Computed values

Calculations on GeSi2O6 (C2) (+1% biaxial strain in the (001) plane) with DFT-PBE yield a longest Ge–X distance (X = first-shell neighbor) of 1.754 Å and a strain along the (001) plane normal of -0.395 %.
With DFT-PBE, we obtain for ordered Ge₀.₂₅Si₀.₇₅O₂ (Cmmm) (-1.5% isotropic strain within the (010) plane) a longest Ge–X distance (X = first-shell neighbor) of 1.931 Å and a strain along the (010) plane normal of 0.435 %.
Calculations on GeSc₂SeTe₃ (Imm2) (+1.5% uniaxial strain parallel to [001]) with DFT-PBEsol yield a longest Ge–X distance (X = first-shell neighbor) of 3.259 Å and a ⟨ε⊥⟩ of -0.159 %.
With DFT-PBEsol, we obtain for GeSi₂N₄ (P2₁/m) (+1.5% isotropic strain within the (001) plane) a longest Ge–X distance (X = first-shell neighbor) of 1.862 Å and a strain along the (001) plane normal of -1.132 %.
Calculations on PtNiGe₂ (P2₁/m) (+1% isotropic strain within the (001) plane) with DFT-PBE yield a longest Ge–X distance (X = first-shell neighbor) of 2.897 Å and a strain along the (001) plane normal of -1.113 %.
With rev-vdW-DF2, we obtain for Ge2SeS (Pmc21) (-1.2% biaxial strain in the (001) plane) a longest Ge–X distance (X = first-shell neighbor) of 2.610 Å and a strain along the (001) plane normal of 0.413 %.
With DFT-PBE, we obtain for CoPt₃GeSi₃ (Pm) (+0.75% uniaxial strain parallel to [100]) a longest Ge–X distance (X = first-shell neighbor) of 2.672 Å and a ⟨ε⊥⟩ of -0.265 %.
With DFT-PBEsol, we obtain for IrNi₃GeSi₃ (Pm) (+0.75% isotropic strain within the (001) plane) a longest Ge–X distance (X = first-shell neighbor) of 2.772 Å and a strain along the (001) plane normal of -0.760 %.
Calculations on Pt8Ge3Si5 (Pm) (-1% uniaxial strain along [100]) with DFT-r2SCAN yield a longest Ge–X distance (X = first-shell neighbor) of 2.940 Å and a ⟨ε⊥⟩ of 0.351 %.
Calculations on GeSi3 (Pmc21) with DFT-r2SCAN yield a longest Ge–X distance (X = first-shell neighbor) of 2.412 Å.
With rev-vdW-DF2, we obtain for PbGeO₂ (Cm) (at a pressure of 2 GPa) a longest Ge–X distance (X = first-shell neighbor) of 1.979 Å and a change in cell volume of -6.164 %.
With DFT-PBEsol, we obtain for ordered RuGe₀.₅Si₀.₅ (P2₁) (+3% uniaxial strain parallel to [100]) a longest Ge–X distance (X = first-shell neighbor) of 3.016 Å and a ⟨ε⊥⟩ of -1.025 %.